Computed values

1. orthorhombic Ba₂Cu₃O₅ [Immm], (010)-oriented surface, d_slab = 5.9 Å: HISS density of states within about 0.2 eV of the Fermi energy 0.230 states/eV per atom
2. triclinic KHTe [P1]: SevenNet-0 (machine-learned potential) (remark: doubtful) B_0 15 GPa
3. PtS2 [R-3m], sheet, 3 layers: LDA valence band maximum below the vacuum level 5.94 eV
4. ScPd5Te [P4/mmm], Br substituting for Te, 1 in 4: r²SCAN+rVV10+SOC density of states within about 0.4 eV of the Fermi energy 0.383 states/eV per atom
5. monoclinic YSc₃Pt₄Ag₄ [Cm]: GGA-PBEsol formation energy -0.76 eV per atom
6. Co11NiZn4C2 [I4mm]: GGA-PBEsol density of states within about 0.4 eV of the Fermi energy 1.123 states/eV per atom, spin polarisation of the electronic states near the Fermi level -60.15 %, largest local spin magnetic moment μ_spin 1.522 μ_B, enthalpy of mixing ΔH_mix from the P4/mmm end members Ni₆Zn₂C and Co₆Zn₂C 3.130 meV atom⁻¹
7. monoclinic ordered CuGaTe₀.₅S₁.₅ [C2]: mBJ conduction-band effective mass 0.22 m0
8. tetragonal tantalum mononitride (TaN) [I4₁md]: r²SCAN lattice parameter a 2.901 angstrom, lattice parameter c 10.24 angstrom, volumetric mass density 15.02 g/cm^3, average nearest-neighbor distance 2.215 angstrom, average distance from Ta to its 6 nearest neighbors 2.228 angstrom [experiment: TaN (hexagonal, P-62m): density 14.1 g/cm³ (directly measured, not X-ray density)]
9. orthorhombic ordered Ti₃Al₀.₅In₀.₅O [Amm2]: r²SCAN average distance from Al to its 11 nearest neighbors 2.832 angstrom
10. hexagonal lead(II) selenide (PbSe) [P6₃/mmc], (112̄0)-oriented surface, d_slab = 4.2 Å: r²SCAN surface energy γ 0.24 J/m²
11. Mg4WTe3O16 [C2]: GGA-PBEsol formation energy -1.93 eV per atom
12. L12 TiPd₃, gold-for-titanium substitution (AuTi), 1 out of 8: optB88-vdW (remark: doubtful) density of states within about 0.4 eV of the Fermi energy 0.446 states/eV per atom
13. Cs2Fe2TeI7 [P1], middle pair: GGA-PBEsol (remark: not the ground state) lattice parameter a 7.173 angstrom, lattice parameter b 8.133 angstrom, lattice parameter c 18.17 angstrom, shortest Te···Te pair distance d_min 2.773 angstrom
14. monoclinic ordered MgMo₀.₅W₀.₅Se₄ [P2]: r²SCAN volume 23.6 Å^3/atom
15. hexagonal Ni₂Si₃ [P6₃/mmc], neutral silicon vacancy (VSi) (6-fold site), in the silicon-rich limit, using a cell of 40 atoms: HSE (remark: doubtful: it includes the strain energy of another functional's geometry) defect formation enthalpy ΔH_f 2.70 eV
16. Zn2SSe [P1], neutral S vacancy (site 3 of 3), 36-atom cell: HSE computed widest gap in the density of states around E_F 2.278 eV, computed E_gap (HOMO-LUMO) 2.278 eV
17. orthorhombic Ir₂NiCu₂Al₅ [Amm2], (010)-oriented surface, d_slab = 4.2 Å: r²SCAN average nearest-neighbor distance 2.510 angstrom, slab thickness d between the centres of the outermost atoms 2.569 angstrom, shortest interatomic distance 2.445 angstrom
18. rhombohedral La₆Rh₂CoAu [R3], palladium-for-rhodium substitution (PdRh) (next to 1 Au and 6 La), 1 out of 8: vdW-DF-C09 (remark: doubtful: it includes the strain energy of another functional's geometry) substitution energy 0.06 eV
19. cubic Sc₂Ir₆B [Fm3̄m]: optB88-vdW density of states within about 0.4 eV of the Fermi energy 0.495 states/eV per atom
20. tetragonal Nb₆NiCu [I4/mmm], (100)-oriented surface, d_slab = 6.9 Å: HISS density of states within about 0.2 eV of the Fermi energy 0.788 states/eV per atom
21. monoclinic CaPSe₃ [P2₁/c], (100)-oriented surface, d_slab = 11.3 Å: GGA-PBEsol surface energy γ 0.25 J/m²
22. trigonal Ti₃Cr₃CN₅ [P3m1], neutral chromium vacancy (VCr) (site 1 of 3), 48-site supercell: HSE (remark: not the ground state) density of states within about 0.4 eV of the Fermi energy 0.167 states/eV per atom, spin polarisation of the electronic states near the Fermi level 1.77 %, net spin magnetisation per cell 30.65 μ_B, largest local spin magnetic moment μ_spin 2.644 μ_B
23. Ba2In2Bi2P [C2/m], Sn substituting for Bi, 1 in 8: BEEF-vdW density of states within about 0.4 eV of the Fermi energy 0.311 states/eV per atom
24. hexagonal BaAgP [P6₃/mmc]: HSE computed E_g^dir 1.097 eV
25. tetragonal HfRuNiSi₂ [I4̄m2], neutral ruthenium-on-hafnium antisite defect (RuHf), 25-site supercell: GGA-PBEsol density of states within about 0.4 eV of the Fermi energy 0.512 states/eV per atom
26. hexagonal Ti₃GeN₂ [P6₃/mmc]: BEEF-vdW density of states within about 0.4 eV of the Fermi energy 0.471 states/eV per atom
27. tetragonal Ti₁₇CuAg₉ [I4mm]: r²SCAN lattice parameter a 8.678 angstrom, lattice parameter c 12.10 angstrom
28. trigonal BaRhBiO₆ [P312]: HSE computed E_gap (HOMO-LUMO) 1.200 eV, largest local spin magnetic moment μ_spin 1.046 μ_B
29. SrLaAgSSe2 [Cmcm], As substituting for Se, 1 in 12: AM05 computed E_gap (HOMO-LUMO) 0.000 eV
30. orthorhombic IrIn₃ [Pnma]: SCAN+rVV10 density of states within about 0.4 eV of the Fermi energy 0.350 states/eV per atom
31. YPt2Sn, (10-10) film, about 12 Å thick, with Au for the outermost Pt: optPBE-vdW E_vac − E_F 3.96 eV
32. tetragonal Zr₆MoRh [I4/mmm], (100)-oriented surface, d_slab = 7.0 Å: HSE density of states within about 0.2 eV of the Fermi energy 0.603 states/eV per atom